Calculated properties

Within SevenNet-l3i5+D3(BJ) (machine-learned potential), Mg2ZnN2 in I4/mmm (-3.6% biaxial strain in the (100) plane) is found to have a total energy per atom referenced to zero strain of 32.26 meV/atom and a mean in-plane stress (negative in compression) of -12.95 GPa.
Within PET-OMat-S (machine-learned potential), chalcopyrite CdGeP2 in I-42d (-1.5% uniaxial strain along [001]) is found to have a total energy per atom referenced to zero strain of 0.867 meV/atom and an applied uniaxial stress (σ > 0 for tension) of -0.800 GPa.
B2NP in P3m1 ((10-10) biaxial strain, ε = +1%) was studied in N12, where its total energy per atom referenced to zero strain equals 2.879 meV/atom and its mean in-plane stress (negative in compression) equals 5.673 GPa.
Within optB88-vdW, zirconium diselenide (ZrSe2) in R-3m (biaxially strained by +1.5% in the (0001) plane, cell otherwise fixed) is found to have a total energy per atom referenced to zero strain of 4.506 meV/atom and a mean in-plane stress (negative in compression) of 1.815 GPa.
Within PBEsol, MgZn4SeTe4 in Imm2 (ε_[001] = -1.2%, uniaxial) is found to have a total energy per atom referenced to zero strain of 0.473 meV/atom and an applied uniaxial stress (σ > 0 for tension) of -0.448 GPa.
K2NiF4-type Ca2SiO4 in I4/mmm (+3% shear strain between [001] and [100]) was studied in r2SCAN, where its total energy per atom referenced to zero strain equals 3.305 meV/atom and its shearing stress equals 3.334 GPa.
RbKAlF5 in Pmmm (+4.5% shear deformation between [010] and [100]) was studied in r2SCAN+D3(BJ), where its total energy per atom referenced to zero strain equals 1.820 meV/atom and its shearing stress equals 0.782 GPa.
Within PBEsol, silver aluminate (AgAlO2) in P63/mmc (ε_[1-100] = +1.5%, uniaxial) is found to have a total energy per atom referenced to zero strain of 1.881 meV/atom and an applied uniaxial stress (σ > 0 for tension) of 3.913 GPa.
LuAgSSe in R-3m ((11-20) biaxial strain, ε = -1.5%) was studied in PBEsol, where its total energy per atom referenced to zero strain equals 2.004 meV/atom and its mean in-plane stress (negative in compression) equals -0.996 GPa.
cobalt monosilicide (CoSi) in Pnma (ε_[010] = +1%, uniaxial) was studied in SevenNet-0 (machine-learned potential), where its total energy per atom referenced to zero strain equals 0.335 meV/atom and its applied uniaxial stress (σ > 0 for tension) equals 0.889 GPa.
AlB2P2As in I-4m2 (+1.5% biaxial strain in the (100) plane) was studied in PET-OMat-S (machine-learned potential), where its total energy per atom referenced to zero strain equals 5.768 meV/atom and its mean in-plane stress (negative in compression) equals 4.009 GPa.
IrSnTe4 in C2/m (+4.5% strain along [001], no Poisson relaxation) was studied in PET-OMAD-S (machine-learned potential), where its total energy per atom referenced to zero strain equals 16.43 meV/atom and its applied uniaxial stress (σ > 0 for tension) equals 4.242 GPa.
γ-tellurium dioxide (+1.5% shear deformation between [010] and [001]) was studied in PET-OMat-S (machine-learned potential), where its total energy per atom referenced to zero strain equals 0.436 meV/atom and its shearing stress equals 0.549 GPa.
BeH2 in I-42d (-2.4% uniaxial strain along [100]) was studied in PBEsol, where its total energy per atom referenced to zero strain equals 1.060 meV/atom and its applied uniaxial stress (σ > 0 for tension) equals -1.503 GPa.
MgZn2O3 in P3m1 (+2% biaxial strain in the (0001) plane) was studied in LDA, where its total energy per atom referenced to zero strain equals 7.627 meV/atom and its mean in-plane stress (negative in compression) equals 5.333 GPa.
monoclinic gallium oxide (ε_[010] = -1%, uniaxial) was studied in PET-MAD-S 1.6 (machine-learned potential), where its total energy per atom referenced to zero strain equals 0.948 meV/atom and its applied uniaxial stress (σ > 0 for tension) equals -2.842 GPa.